Formula & Space group & Case & Theory & Result \\
\hline
B4CrMo2Ti & Amm2, #38 & - & PET-OMat-S (machine-learned potential) & bulk modulus B_0 259 GPa \\
Ga3Al3P2As4 & P3m1 & - & optB88-vdW & electron effective mass 0.10 mₑ \\
CoFe6Mn & P4/mmm, #123 & (001) plane strained biaxially by -1% & PET-OMat-S (machine-learned potential) & E_strain 1.730 meV/atom; mean biaxial stress (tension positive) -2.447 GPa \\
AlNi2PTi2 & R3m, #160 & - & GGA-PBEsol & hole effective mass (harmonic mean over directions) 0.728 mₑ \\